{"compound": "(10-10)-plane 180° domain wall of wz-AlN", "system": "zigzag IDB*, +4% biaxial strain in the c-plane", "method": "r2SCAN meta-GGA", "remark": "not checked against measurements", "wall energy [mJ/m²]": 200, "barrier for the whole wall to move one step [mJ/m²]": 346.9, "change in polarization across the wall [μC/cm²]": 232.7}
{"compound": "180° domain wall on the (010) plane of Pca2_1 HfO2", "system": "Pbca-like wall (tetragonal pattern reversed, polar layers in register), +2% biaxial strain across the polar axis", "method": "r2SCAN+rVV10", "remark": "not checked against measurements", "wall energy [mJ/m²]": 9.4, "barrier for the whole wall to move one step (with oxygen crossing the cation plane) [mJ/m²]": 257.8, "field that removes the barrier for the whole wall to move at 0 K (with oxygen crossing the cation plane) [MV/cm]": 15, "change in polarization across the wall (with oxygen crossing the cation plane) [μC/cm²]": 141.3, "expansion across the wall [pm]": -4}
{"compound": "the 180° domain wall on (21-30) in wurtzite Al0.870Sc0.130N", "system": "an IDB* with a kink every 2½ cells, whose step moves those kinks, one random arrangement of 216 sites", "method": "r2SCAN on r2SCAN+rVV10 geometries", "remark": "not checked against measurements", "wall energy [mJ/m²]": 240}
{"compound": "(11-20)-plane 180° domain wall of wz-Al0.750Mg0.125Hf0.125N", "system": "armchair 180° wall, one random site decoration, 240 sites", "method": "r2SCAN on r2SCAN+rVV10 geometries", "remark": "not checked against measurements", "wall energy [mJ/m²]": 258, "mean barrier for the wall to move one step, held flat [mJ/m²]": 195}
{"compound": "(10-10)-plane 180° domain wall of wz-GaN", "system": "zigzag IDB*, -2% biaxial strain in the c-plane", "method": "DFT (PBEsol)", "remark": "not checked against measurements", "wall energy [mJ/m²]": 357.8, "barrier for the whole wall to move one step [mJ/m²]": 632.3, "change in polarization across the wall [μC/cm²]": 284.2}
{"compound": "180° domain wall on the (110) plane of Pca2_1 ZrO2", "system": "a twin that exchanges a and b, by the operation (b,-a,-c)", "method": "HSE06 on r2SCAN+rVV10 geometries", "remark": "not checked against measurements; the cell's two walls differ", "wall energy [mJ/m²]": 465.5, "barrier for the whole wall to move one step (with oxygen staying in its cation tetrahedron) [mJ/m²]": 49.6}
{"compound": "(21-30)-plane 180° domain wall of wz-LiI", "system": "kinked IDB*, kink spacing 2½ cells, migrating by kink motion, +3% biaxial strain perpendicular to the polar axis", "method": "HSE06 on r2SCAN+rVV10 geometries", "remark": "not checked against measurements", "wall energy [mJ/m²]": 17.1, "barrier for the whole wall to move one step [mJ/m²]": 13.7}
{"compound": "(10-10)-plane 180° domain wall of wz-CdS", "system": "zigzag IDB*, +3% biaxial strain in the c-plane", "method": "DFT (PBEsol)", "remark": "not checked against measurements", "wall energy [mJ/m²]": 79.3, "barrier for the whole wall to move one step [mJ/m²]": 131.1, "change in polarization across the wall [μC/cm²]": 96.1}